Calculated properties

1. rhombohedral AgCuCoSn (space group No. 160): AM05 calculated band gap 0.0 eV
2. SnSiO4 (space group I41md), +0.5% uniaxial strain along [001]: mBJ calculated band gap 3.8 eV
3. cubic SrF2: GGA-PBE calculated band gap 7.0 eV
4. BaSrZr2O6 (space group Fm-3m), +1.6% biaxial strain in the (111) plane: HSE06@PBE calculated band gap 4.9 eV
5. cubic KNaO (space group No. 216), external pressure of 15 GPa: HSE06@PBE calculated band gap 4.1 eV
6. rhombohedral Al4NPSb2 (space group No. 160): LAK calculated band gap 0.0 eV
7. In2SeS (space group R3m), at 6 GPa: GW (G₀W₀@PBEsol) calculated band gap 1.4 eV
8. tetragonal Li6ZnO4 (space group No. 137): LDA (VWN) calculated band gap 3.6 eV
9. orthorhombic TaWSi4 (space group No. 65), -0.75% strain applied along the [001] axis: AM05 calculated band gap 0.0 eV
10. LiBiCl4, 2D sheet: HSEsol calculated band gap 3.8 eV
11. tetragonal KFeF3 (space group No. 123), external pressure of 1.5 GPa: GGA-PBEsol calculated band gap 0.0 eV
12. PbSi3O8 (space group C2): GGA-PBE calculated band gap 2.0 eV
13. monoclinic CaV2O6 (space group No. 12): BLYP calculated band gap 2.6 eV
14. orthorhombic MgSnO2 (space group No. 25), same cell size and shape as CdSnO2: HSE06@PBE calculated band gap 2.3 eV
15. tetragonal Zn3S2Te (space group No. 119), (001) biaxial strain, ε_∥ = -4.5%, ε_⊥ = 0: HSEsol calculated band gap 2.0 eV
16. hexagonal InAlN2 (space group No. 187): GW (G₀W₀@PBE) calculated band gap 1.5 eV; vs experiment: Al0.5In0.5N (alloy, wurtzite, P63mc): optical gap = 2.56 eV (film, sputtered on sapphire, degenerate n-type 10^20-10^21 cm-3, Burstein-Moss shifted)
17. cubic RbKAu2 (space group No. 225), external pressure of 3 GPa: GGA-PBE calculated band gap 0.0 eV
18. orthorhombic perovskite BaTiO3, (001)-plane biaxial strain: -0.8%: GW (G₀W₀@PBE) calculated band gap 3.6 eV; vs experiment: unstrained BaTiO3 (P4mm): band gap = 3.4 eV (bulk)
19. tetragonal TaTiC2 (space group No. 123), +1.6% strain applied along the [100] axis: GGA-PBE calculated band gap 0.0 eV
20. tetragonal SnHfO4 (space group No. 109): r²SCAN calculated band gap 2.7 eV
21. trigonal Hf2As2S (space group No. 164): GW (G₀W₀@PBE) calculated band gap 0.5 eV
22. hexagonal YCd2 (space group No. 191), (11-20)-plane biaxial strain: +1.5%: GGA-PBE calculated band gap 0.0 eV
23. CoAg2Cu (space group Pmm2), at 6 GPa: GGA-PBEsol calculated band gap 0.0 eV
24. β-Mg3As2 (space group No. 164), (10-10)-plane biaxial strain: -1%: HSE06@PBE (remark: doubtful: the k-points may have missed a band edge, or a crossing of bands) calculated band gap 1.5 eV; vs experiment: unstrained Mg3As2 (cubic, Ia-3): band gap = 2.6 eV
25. Hg4Zn2Se3Te3 (space group Pm), +1% biaxial strain in the (100) plane: GGA-PBEsol calculated band gap 0.0 eV
26. orthorhombic In2AlP2Sb (space group No. 44), (001)-plane biaxial strain: -1%: PBE0 calculated band gap 1.8 eV
27. Cu2TlSe2 (space group I4/mmm), +2.4% biaxial strain in the (100) plane: PW91 calculated band gap 0.0 eV
28. monoclinic AlSe (space group No. 12): LDA (VWN) calculated band gap 1.1 eV
29. cubic KSrLaWO6 (space group No. 216): GW (G₀W₀@PBE) calculated band gap 3.8 eV
30. hexagonal Ge3Si3N8 (space group No. 174): PBEsol+D3(BJ) calculated band gap 3.3 eV
31. magnesite (MgCO3) (space group No. 167): GGA-PBE calculated band gap 5.0 eV
32. trigonal CdZn5O6 (space group No. 156), (0001)-plane biaxial strain: -1.5%: GGA-PBE calculated band gap 0.2 eV